{"formula": "the aqueous cleavage of the Si-Si bond of Si(OH)3-SiF3 (a cluster model of silicon) by HF2⁻", "case": "3 further explicit waters, etchant at 1 mol/L, associative path", "xc": "ωB97M-V/C-PCM//B3LYP-D4", "remark": "this method missed its lab check; the change with temperature is unreliable", "lg(k/s⁻¹) per bond from Eyring theory at 80 °C and c(etchant) = 1 mol/L": 7.9}